DFT results

CoCp2 adsorbed on bare Co(0001) (coverage 1.19 per nm², intact) was studied in r2SCAN+rVV10 (remark: partly dissociated, with a bond stretched by over 18%; at best metastable, as a reacted form is lower in r2SCAN+rVV10), where its net Bader charge of the adsorbate equals -0.69 e, its work function change upon adsorption equals -1.46 eV and its unsigned net spin moment of the adsorbate by Hirshfeld population analysis equals 1.93 μB.